At the PBEsol level, CdSn2O3 (space group P21/m) shows a calculated density of 6.302 g/cm3, a mean distance to the closest neighbouring atom of 2.132 Å, an a of 6.246 Å, a length of lattice vector b of 4.101 Å, a unit-cell edge length c of 8.258 Å and a conventional unit cell angle β of 97.66 deg.
At the PBEsol level, Ni2NH (space group P-4m2) shows a calculated density of 6.822 g/cm3, a mean distance to the closest neighbouring atom of 1.728 Å, an a of 2.622 Å, a unit-cell edge length c of 4.687 Å and a mean distance between the hydrogen site and the 4 closest atoms of 1.696 Å.
At the PBE level, C15 LuNi2 (+0.8% strain applied along the [001] axis) shows a calculated density of 10.90 g/cm3, a mean distance to the closest neighbouring atom of 2.642 Å, a shortest Lu nearest-neighbour distance of 2.931 Å, a largest Lu–ligand distance in the first coordination shell of 3.070 Å and a mean ε_trans of -0.279 %.
According to PBE+D3(BJ), NaBiO2 (space group P4mm) has a calculated density of 7.226 g/cm3, a mean distance to the closest neighbouring atom of 2.252 Å, an a of 4.126 Å, a unit-cell edge length c of 3.563 Å and a mean distance between the sodium site and the 4 closest atoms of 2.294 Å.
At the r2SCAN level, PbGeSeTe (space group P4/mmm) shows a calculated density of 6.956 g/cm3, a mean distance to the closest neighbouring atom of 3.026 Å, an a of 4.380 Å, a unit-cell edge length c of 6.052 Å and a mean distance between the lead site and the 6 closest atoms of 3.073 Å.
At the PBE+D3(BJ) level, TiPtSSe3 (space group P3m1) shows a calculated density of 7.030 g/cm3, a mean distance to the closest neighbouring atom of 2.494 Å, an a of 3.604 Å, a unit-cell edge length c of 10.75 Å and a mean distance between the titanium site and the 6 closest atoms of 2.520 Å.
At the PBE+D3(BJ) level, TiMo2NbS8 (space group P3m1) shows a calculated density of 4.574 g/cm3, a mean distance to the closest neighbouring atom of 2.420 Å, an a of 3.222 Å, a unit-cell edge length c of 23.79 Å and a mean distance between the niobium site and the 6 closest atoms of 2.448 Å.
According to PBEsol, LaZn3Si2 (space group P6/mmm) has a calculated density of 6.137 g/cm3, a mean distance to the closest neighbouring atom of 2.659 Å, an a of 5.550 Å, a unit-cell edge length c of 3.968 Å and a mean distance between the zinc site and the 4 closest atoms of 2.550 Å.